Computed values

When Sn4Si3C (P3m1) is calculated with GGA-PBE, the density is 4.744 g/cm³, the mean distance to the nearest neighbour is 2.414 Å, the lattice constant a is 4.113 Å, the lattice constant c is 13.65 Å and the mean distance from the Sn site to its first shell of neighbours is 2.565 Å.
In the lab, AlBiO3 (perovskite, R3c) shows a density of 8.201 g/cm³ (from unit-cell volume). When hexagonal AlBiO3 (P6_3/mmc, #194) is calculated with GGA-PBEsol, the density is 7.377 g/cm³, the mean distance to the nearest neighbour is 1.965 Å, the lattice constant a is 3.501 Å, the lattice constant c is 12.05 Å and the mean distance from the Bi site to its 6 nearest neighbours is 2.347 Å.